Formula, Symmetry, Case, experiment, Method, Remark, Calculated band gap [eV]
NbErN2, P6_3/mmc, -, -, HSE06, 4f levels left out, 0.49
Ag9Si2O11N, P1, -, -, r²SCAN, -, 0.60
Mg2AlO5B, Pbam, spin-restricted, -, r²SCAN, -, 5.56
ZnMoO4, P2/c, -, band gap 3.22 eV (wolframite), HSE06, -, 3.54
NaY(SO4)2, I-4, -, -, HSE06, -, 7.11
AuAgTeS3, P2_1/c, -, -, r²SCAN, -, 1.09
SnPt3K2Se6, P-3m1, -, -, QSGW, -, 2.69
zinc-blende AlP, F-43m, -, "band gap 2.45 eV (300 K, indirect)", DD-r2SCANH, -, 2.59
BiAlCdTe, R3m, -, -, HSE06, -, 0.56
TaAlO3, C2/m, -, -, r²SCAN, -, 0.42
AlW2Si3, P4mm, -, -, r2SCAN+rVV10, -, 0.00
N8H32ZrTe3Br24, Pm-3m, -, -, HSE06+D3, -, 2.33
GaLaOSe2, Pca2_1, -, -, r2SCAN+rVV10, -, 1.93
Sn8MnZn7Cu16S32, I-4, -, -, HSE06, -, 1.28
Cd8Hg3GeS12, P1, -, -, HSEsol, -, 1.15
chalcopyrite AlCuS2, I-42d, -, "band gap 3.5 eV (chalcopyrite, direct)", DD-r2SCANH with spin-orbit coupling, -, 3.53